Simulation summary

C8H18Cu3N12O6S2 in P-1 was studied in r²SCAN+rVV10, where its formation energy equals -0.15 eV/atom.
CsMnNpCl6 in #74 was studied in r²SCAN+U, where its field gradient Vzz (Cs) equals 3.24 ×10²¹ V/m², its field gradient's asymmetry (Cs) equals 0.95, its quadrupole coupling size (Cs) equals 0.268 MHz, its highest NQR line (Cs) equals 0.052 MHz, its field gradient Vzz (Mn) equals -3.63 ×10²¹ V/m² and its field gradient's asymmetry (Mn) equals 0.01.
Within r²SCAN, SrMgIn in #12 is found to have an electrons per atom (filled shells, In 5s) of 1.5, a band centre from the Fermi level (filled shells, In 5s) of -5.39 eV, an electrons per atom (filled shells, In 5p) of 3.3 and a band centre from the Fermi level (filled shells, In 5p) of -1.53 eV.
AgAlS2 in Pna21 was studied in r²SCAN shifted to the HSE06 gap, where its refractive index at 589 nm (along a) equals 2.32, its refractive index at 589 nm (along b) equals 2.36 and its refractive index at 589 nm (along c) equals 2.37. Experimentally, AgAlS2 (chalcopyrite, I-42d) has a refractive index of 2.3.